DFT results

- an As dangling bond (backed by one As, one Ga and one In) near the interface of Al2O3 on As-terminated In0.5Ga0.5As(001), 1.4 Å into the In0.5Ga0.5As from interface 2, the lower As-terminated (001) face of In0.5Ga0.5As against Al2O3, total charge +1, reaction: As-H + H on an anion → bare As + H2: r2SCAN + harmonic transition-state theory (remark: one path at one site in one model; the bonds that change differ from those named; only H's modes are counted; no tunnelling; not checked against measurements) kinetic isotope effect on the forward rate, hydrogen over deuterium (at 125 °C) 3.7, kinetic isotope effect on the forward rate, hydrogen over deuterium (at 400 °C) 2.3
- CF3I/hydroxylated α-Al2O3(0001), bridging OH density 15.3 nm⁻², molecular adsorbate, areal density 0.73 nm⁻²: r2SCAN+rVV10 net Bader charge on the adsorbate -0.04 e, vacuum level shift on adsorption 0.58 eV
- cubic TiF3: r2SCAN+rVV10//rev-vdW-DF2 (remark: not checked against measurements; open d shells are described poorly without a U) formation energy -3.67 eV per atom; vs experiment: TiF3 (R-3c): formation enthalpy -1412.1 kJ/mol, or -3.6589 eV/atom (298 K)
- oxygen vacancy in an orthorhombic Hf0.5Zr0.5O2 capacitor with TiN(111) electrodes and 5.6 additional oxygen atoms per nm², in o-Hf0.5Zr0.5O2, 8.8 Å from the electrode surface plane at interface 2, 1 Hf + 2 Zr site coordination, areal density 6.3×10¹³ cm⁻²: HSE06 (remark: one site in one model; includes a false magnetism of the electrode) charge state at the electrode's Fermi level 0.00 e, number of Bader electrons that the electrode gains from the defect 0.00, shortest distance across the vacancy, Hf-Zr 3.47 Å